Computed values

ZrTiN₂ (P6̄m2), +0.75% (0001) biaxial strain
functional: DFT (PBEsol)
softest optical mode frequency at q = 0 (negative if unstable): 207.3 1/cm

SrPbTiSnSe6 (F-43m)
functional: MACE-MPA-0 (machine-learned potential)
softest optical mode frequency at q = 0 (negative if unstable): -100.4 1/cm